Task: estimate the r2SCAN+rVV10 result for the reaction Si-O + HCl → Si-Cl + H-O of one molecule with one Si-O bond in amorphous SiO2 (at one 1.62 Å bond picked as typical, with the attacked Si bonded to 4 O, and the leaving O to 2 Si at an angle of 142° to the bond, in the product) (remark: a learned potential made the glass).
Answer: distance from the attacked Si to the leaving O 3.24 Å, distance from the attacked Si to the molecule's Cl 2.02 Å, distance from the molecule's Cl to the transferred H 3.01 Å and distance from the leaving O to the transferred H 0.97 Å

Q: What does r2SCAN+rVV10 give for the reaction Si-O + H2O → Si-OH + H-O of one molecule with one Si-O bond in amorphous-phase Hf₂Si₂O₅N₂ (at one 1.7 Å bond picked as typical, with the attacked Si bonded to 3 O and 1 N, and the leaving O to 2 Si and 1 Hf at angles of 121° and 127° to the bond, in the product) (remark: a learned potential made the glass; other bonds change too)?
A: The distance from the attacked Si to the leaving O is 3.15 Å, the distance from the attacked Si to the molecule's O is 1.72 Å, the distance from the molecule's O to the transferred H is 2.47 Å and the distance from the leaving O to the transferred H is 0.99 Å.

Task: estimate the r2SCAN+rVV10 result for the reaction Si-O + H2 → Si-H + H-O of one molecule with one Si-O bond in amorphous SiOCN with 11 at.% H (Si₄₀O₄₀N₁₈C₁₀H₁₄ model) (at one 1.66 Å bond picked for a low product, with the attacked Si bonded to 2 O, 1 N and 1 C, and the leaving O to 2 Si at an angle of 172° to the bond, with the molecule beside it, before it reacts) (remark: the glass is a bond-switching model).
Answer: distance from the attacked Si to the leaving O 1.66 Å, distance from the attacked Si to the molecule's attacking H 3.16 Å, distance from the molecule's attacking H to the transferred H 0.74 Å and distance from the leaving O to the transferred H 2.58 Å

Q: What does r2SCAN+rVV10 give for the reaction Si-O + H2O → Si-OH + H-O of one molecule with one Si-O bond in amorphous La2Si2O7 (at one 1.6 Å bond picked as typical, with the attacked Si bonded to 4 O, and the leaving O to 1 Si and 2 La at angles of 124° and 134° to the bond, at the transition state) (remark: a learned potential made the glass; other bonds change too; the highest of 3 saddles; a higher saddle may lie on the way)?
A: The distance from the attacked Si to the leaving O is 2.44 Å, the distance from the attacked Si to the molecule's O is 1.67 Å, the distance from the molecule's O to the transferred H is 2.35 Å and the distance from the leaving O to the transferred H is 0.98 Å.

Task: estimate the r2SCAN+rVV10 result for the reaction Si-O + HF → Si-F + H-O of one molecule with one Si-O bond in BPSG with an atomic ratio B:P:Si = 3:2:14 (modeled as Si₂₈B₆P₄O₇₅) (in the reactant complex for cleavage of one typical Si–O bond (length 1.61 Å, Si–O–Si angle 150°, Si center bound to 4 O, departing O to 2 Si)) (remark: the glass is a bond-switching model).
Answer: distance from the attacked Si to the leaving O 1.61 Å, distance from the attacked Si to the molecule's F 3.72 Å, distance from the molecule's F to the transferred H 0.95 Å and distance from the leaving O to the transferred H 2.71 Å

Q: What does r2SCAN+rVV10 give for the reaction Si-O + NH3 → Si-NH2 + H-O of one molecule with one Si-O bond in Si₃₂C₁₆O₄₈H₃₂ model of organosilicate glass (SiCOH) in which one bridge in four is CH₂ (in the reactant complex for cleavage of one typical Si–O bond (length 1.62 Å, Si–O–Si angle 136°, Si center bound to 4 O, departing O to 2 Si)) (remark: the glass is a bond-switching model)?
A: The distance from the attacked Si to the leaving O is 1.63 Å, the distance from the attacked Si to the molecule's N is 3.40 Å, the distance from the molecule's N to the transferred H is 1.02 Å and the distance from the leaving O to the transferred H is 3.56 Å.

Task: estimate the r2SCAN+rVV10 result for the reaction Si-O + H2O → Si-OH + H-O of one molecule with one Si-O bond in amorphous SiO2 with one OH group to six Si (modelled as Si36O75H6) (at one 1.64 Å bond picked for a low transition state, with the attacked Si bonded to 4 O, and the leaving O to 2 Si at an angle of 120° to the bond, in the product) (remark: the glass is a bond-switching model).
Answer: distance from the attacked Si to the leaving O 3.05 Å, distance from the attacked Si to the molecule's O 1.62 Å, distance from the molecule's O to the transferred H 1.66 Å and distance from the leaving O to the transferred H 0.98 Å

Q: What does r2SCAN+rVV10 give for the reaction Si-O + H2S → Si-SH + H-O of one molecule with one Si-O bond in methylated silica glass (SiCOH) with three Si atoms for every two methyl groups (simulation cell Si₂₇C₁₈O₄₅H₅₄) (at one 1.64 Å bond picked for a low product, with the attacked Si bonded to 3 O and 1 C, and the leaving O to 2 Si at an angle of 134° to the bond, at the transition state) (remark: the glass is a bond-switching model)?
A: The distance from the attacked Si to the leaving O is 1.89 Å, the distance from the attacked Si to the molecule's S is 2.67 Å, the distance from the molecule's S to the transferred H is 1.83 Å and the distance from the leaving O to the transferred H is 1.06 Å.

Task: estimate the r2SCAN+rVV10 result for the reaction Si-O + H2O → Si-OH + H-O of one molecule with one Si-O bond in amorphous-phase CaMgSi₂O₆ (at one 1.91 Å bond picked for a low product, with the attacked Si bonded to 5 O, and the leaving O to 2 Si and 1 Mg at angles of 93° and 138° to the bond, with the molecule beside it, before it reacts) (remark: a learned potential made the glass; other bonds change too).
Answer: distance from the attacked Si to the leaving O 1.88 Å, distance from the attacked Si to the molecule's O 3.12 Å, distance from the molecule's O to the transferred H 1.03 Å and distance from the leaving O to the transferred H 2.69 Å

Task: estimate the r2SCAN+rVV10 result for the reaction Si-O + HF → Si-F + H-O of one molecule with one Si-O bond in amorphous Si2N2O (at one 1.64 Å bond picked as typical, with the attacked Si bonded to 1 O and 3 N, and the leaving O to 2 Si at an angle of 122° to the bond, with the molecule beside it, before it reacts) (remark: a learned potential made the glass).
Answer: distance from the attacked Si to the leaving O 1.64 Å, distance from the attacked Si to the molecule's F 3.93 Å, distance from the molecule's F to the transferred H 0.98 Å and distance from the leaving O to the transferred H 3.13 Å

Task: estimate the r2SCAN+rVV10 result for the reaction Si-O + NH3 → Si-NH2 + H-O of one molecule with one Si-O bond in amorphous MgSiO3 (at one 1.56 Å bond picked for a low transition state and for a low product, with the attacked Si bonded to 4 O, and the leaving O to 1 Si and 1 Mg at an angle of 135° to the bond, with the molecule beside it, before it reacts) (remark: a learned potential made the glass; other bonds change too).
Answer: distance from the attacked Si to the leaving O 1.57 Å, distance from the attacked Si to the molecule's N 3.14 Å, distance from the molecule's N to the transferred H 1.02 Å and distance from the leaving O to the transferred H 2.31 Å